[RPA@r2SCAN] Ta3WN4 in P-6m2: E_f = -0.95 eV per atom
[MACE-MPA-0+D3(BJ) (machine-learned potential)] Ga2Se3 in Cmc21: E_f = -0.54 eV per atom; vs expt.: Ga2Se3 (phase not stated): formation enthalpy -406 kJ/mol (298 K, emf cell)
[RPA@r2SCAN] SnPd2Cu in Fm-3m: E_f = -0.49 eV per atom
[DFT (PBEsol)] Au4PdIn in C2/m: E_f = -0.17 eV per atom